First-principles data

DD-r2SCAN predicts that Sr incorporated on the Hf sublattice complexed with a Li interstitial defect in m-hafnia (global-minimum configuration found for each charge state) (remark: not checked against measurements) has a lowest principal elastic dipole moment at charge -1 and E$_{F}$ = E$_{v}$ (positive sign: defect expands the lattice) of 16.0 eV, an elastic dipole tensor, middle principal component, q = -1, E$_{F}$ at VBM, positive if the defect expands the lattice of 18.6 eV and a largest principal value of the elastic dipole tensor in charge state -1 with the Fermi level at the VBM (positive for lattice expansion) of 30.9 eV.
hybrid DFT (HSE06) gives Al incorporated on the Si sublattice complexed with a vacant O site in hafnon (hafnium orthosilicate) (global-minimum configuration found for each charge state) (remark: the supercell may bias an open shell's anisotropy; not checked against measurements) a minimum principal component of the elastic dipole tensor for q = 0 (positive = expansive) of 0.2 eV, a second-largest principal component of the elastic dipole tensor for charge state 0 (positive if the defect expands the lattice) of 0.7 eV and a largest principal value of the elastic dipole tensor in charge state 0 (positive for lattice expansion) of 7.4 eV.
DFT-PBEsol gives an As interstitial defect in sinoite (disilicon dinitride oxide) (at the lowest point of the migration energy curve) (remark: a rival form or path lies close; not checked against measurements) a lowest principal elastic dipole moment at charge +1 and E$_{F}$ = E$_{v}$ (positive sign: defect expands the lattice) of -1.6 eV, an elastic dipole tensor, middle principal component, q = +1, E$_{F}$ at VBM, positive if the defect expands the lattice of 3.9 eV and a largest principal value of the elastic dipole tensor in charge state +1 with the Fermi level at the VBM (positive for lattice expansion) of 8.9 eV.
DFT (r2SCAN) gives Be incorporated on the Ga sublattice complexed with Zn incorporated on the Ga sublattice in beta-gallium(III) oxide (global-minimum configuration found for each charge state) (remark: the pair may not be bound; not checked against measurements) a lowest principal elastic dipole moment at charge -2 and E$_{F}$ = E$_{v}$ (positive sign: defect expands the lattice) of -4.0 eV, an elastic dipole tensor, middle principal component, q = -2, E$_{F}$ at VBM, positive if the defect expands the lattice of -3.6 eV and a largest principal value of the elastic dipole tensor in charge state -2 with the Fermi level at the VBM (positive for lattice expansion) of -1.2 eV.
DFT (r2SCAN) gives a W interstitial defect in C-type yttria (at the lowest point of the migration energy curve) (remark: the supercell may bias an open shell's anisotropy; not checked against measurements) a lowest principal elastic dipole moment at charge +2 and E$_{F}$ = E$_{v}$ (positive sign: defect expands the lattice) of 6.4 eV, an elastic dipole tensor, middle principal component, q = +2, E$_{F}$ at VBM, positive if the defect expands the lattice of 10.3 eV and a largest principal value of the elastic dipole tensor in charge state +2 with the Fermi level at the VBM (positive for lattice expansion) of 14.2 eV.
DFT (r2SCAN) predicts that C incorporated on the O sublattice complexed with Mg incorporated on the Al sublattice in alpha-aluminum oxide (global-minimum configuration found for each charge state) (remark: the supercell may bias an open shell's anisotropy; not checked against measurements) has a lowest principal elastic dipole moment at charge -1 and E$_{F}$ = E$_{v}$ (positive sign: defect expands the lattice) of 9.1 eV, an elastic dipole tensor, middle principal component, q = -1, E$_{F}$ at VBM, positive if the defect expands the lattice of 15.1 eV and a largest principal value of the elastic dipole tensor in charge state -1 with the Fermi level at the VBM (positive for lattice expansion) of 23.7 eV.
DD-r2SCAN predicts that Cl incorporated on the O sublattice complexed with Zn incorporated on the Cu sublattice in cuprite copper(I) oxide (global-minimum configuration found for each charge state) (remark: the supercell may bias an open shell's anisotropy; not checked against measurements) has a lowest principal elastic dipole moment at charge +1 and E$_{F}$ = E$_{v}$ (positive sign: defect expands the lattice) of 13.3 eV, an elastic dipole tensor, middle principal component, q = +1, E$_{F}$ at VBM, positive if the defect expands the lattice of 13.9 eV and a largest principal value of the elastic dipole tensor in charge state +1 with the Fermi level at the VBM (positive for lattice expansion) of 16.4 eV.
DD-r2SCAN predicts that C incorporated on the Si sublattice complexed with a K interstitial defect in α-quartz silicon dioxide in P3$_{2}$21, #154 (global-minimum configuration found for each charge state) (remark: depends on the cell's size; not checked against measurements) has a lowest principal elastic dipole moment at charge +1 and E$_{F}$ = E$_{v}$ (positive sign: defect expands the lattice) of -5.8 eV, an elastic dipole tensor, middle principal component, q = +1, E$_{F}$ at VBM, positive if the defect expands the lattice of -4.6 eV and a largest principal value of the elastic dipole tensor in charge state +1 with the Fermi level at the VBM (positive for lattice expansion) of 4.7 eV.
HSEsol gives Sc on Zr's site next to Ta on Zr's site in monoclinic ZrO2 in P21/c (in its lowest form at each charge) (remark: not checked against measurements) a minimum principal component of the elastic dipole tensor for q = 0 (positive = expansive) of -8.2 eV, a second-largest principal component of the elastic dipole tensor for charge state 0 (positive if the defect expands the lattice) of -5.9 eV and a largest principal value of the elastic dipole tensor in charge state 0 (positive for lattice expansion) of -4.2 eV.
hybrid DFT (HSE06) predicts that F incorporated on the O sublattice complexed with a vacant Si site in zirconium orthosilicate (ZrSiO$_{4}$) in I4$_{1}$/amd, #141 (global-minimum configuration found for each charge state) (remark: not checked against measurements) has a lowest principal elastic dipole moment at charge -3 and E$_{F}$ = E$_{v}$ (positive sign: defect expands the lattice) of 11.5 eV, an elastic dipole tensor, middle principal component, q = -3, E$_{F}$ at VBM, positive if the defect expands the lattice of 13.7 eV and a largest principal value of the elastic dipole tensor in charge state -3 with the Fermi level at the VBM (positive for lattice expansion) of 21.4 eV.
DFT (r2SCAN) gives an Ar interstitial defect in rock-salt magnesia (at the lowest point of the migration energy curve) (remark: a rival form or path lies close; not checked against measurements) a minimum principal component of the elastic dipole tensor for q = 0 (positive = expansive) of 35.4 eV, a second-largest principal component of the elastic dipole tensor for charge state 0 (positive if the defect expands the lattice) of 35.4 eV and a largest principal value of the elastic dipole tensor in charge state 0 (positive for lattice expansion) of 36.9 eV.
DD-r2SCAN predicts that B incorporated on the C sublattice complexed with Cl incorporated on the C sublattice in 4H-silicon carbide (global-minimum configuration found for each charge state) (remark: not checked against measurements) has a lowest principal elastic dipole moment at charge +1 and E$_{F}$ = E$_{v}$ (positive sign: defect expands the lattice) of 20.6 eV, an elastic dipole tensor, middle principal component, q = +1, E$_{F}$ at VBM, positive if the defect expands the lattice of 24.2 eV and a largest principal value of the elastic dipole tensor in charge state +1 with the Fermi level at the VBM (positive for lattice expansion) of 25.0 eV.